With transition-state theory on optB88-vdW//r²SCAN+rVV10, we obtain for the reaction [C8H17O3P]H* + HfCp(NMe2)3 → [C8H17O3P]Hf(C5H5)(NMe2)2* + HNMe2 (HfCp(NMe2)3 = (cyclopentadienyl)tris(dimethylamido)hafnium) at a full inhibitor layer of octylphosphonic acid (bound by OctPO3H2 → PC8H18O3* + ½ H2; 5.4 per nm²) on bare (111) face of copper (10 Pa gas pressure, 1.48 nm² cell) (remark: not checked against measurements; from a constrained structure, not a true saddle; with estimated vibrations) a log10 of the forward rate constant from the adsorbed state (s⁻¹) at 250 °C of -94.6.
Calculations on the reaction Mo(CO)6 → Mo(CO)5* + CO* at a full inhibitor layer of butylphosphonic acid (bound by BuPO3H2 → PC4H10O3* + ½ H2; 5.6 per nm²) on bare TiN(100) (1.78 nm² cell, gas at 10 Pa) with transition-state theory on rev-vdW-DF2//r²SCAN+rVV10 (remark: not checked against measurements; a surface atom is drawn up, over an unknown barrier; from a constrained structure, not a true saddle; its electronic state is in doubt; with estimated vibrations) yield a log10 of the forward rate constant from the adsorbed state (s⁻¹) at 250 °C of -76.8.
With transition-state theory on rev-vdW-DF2//r²SCAN+rVV10, we obtain for the reaction MoO2Cl2 → MoOCl2* + O* at a full inhibitor layer of butylphosphonic acid (bound by BuPO3H2 → PC4H10O3* + ½ H2; 5.7 per nm²) on bare (0001) face of ruthenium (10 Pa gas pressure, 1.57 nm² cell) (remark: not checked against measurements; a higher saddle may lie on the way; an inhibitor lifts off the surface, over an unknown barrier; from a constrained structure, not a true saddle; includes a rearrangement of the surface; other bonds change too; the adsorbed precursor is ionized, so this holds only at about one per cell; the inhibitors move aside, over an unknown barrier; the reference layer relaxed to a lower form; the top may be a constrained point on the way into the layer; with estimated vibrations) a log10 of the forward rate constant from the adsorbed state (s⁻¹) at 400 °C of -3.0.
With transition-state theory on optB88-vdW//r²SCAN+rVV10, we obtain for the reaction O-[C6H11]* + Ru(EtCp)2 → O-Ru(EtCp)* + [C6H11]EtCp* (Ru(EtCp)2 = bis(ethylcyclopentadienyl)ruthenium) at a full inhibitor layer of 3-hexyne (bound by hexyne + H* → C6H11*; 2.8 per nm²), less one molecule per cell, on wurtzite CoO(0001) with 5.7 bridging OH per nm² (a model of cobalt's native oxide) (1.40 nm² cell, gas at 10 Pa) (remark: not checked against measurements; a higher saddle may lie on the way; an unconfirmed saddle; this method nearly closes the oxide's gap; with estimated vibrations) a log10 of the forward rate constant from the adsorbed state (s⁻¹) at 250 °C of -17.6.